DFT results

[DFT (r2SCAN)] a-InGaZnO (In:Ga:Zn = 2:1:2), Ga atom (bonded to 5 O; 3.64 Å from the defect) at interstitial H (charge -1; as H on metal; nearest metals Zn at 1.6 Å, In at 1.9 Å, Ga at 3.4 Å, Zn at 3.5 Å and Zn at 3.5 Å) (remark: not checked against measurements; a learned potential made the glass; usually not the lowest form at this charge; without the cell's charged background, about 0.2 eV higher per unit of positive charge; with the core hole its sign may differ): initial-state Ga 1s binding-energy shift (relative to its element's mean in the defect-free film) = 0.09 eV, initial-state Ga 1s binding-energy shift (relative to the same atom without the defect) = 0.13 eV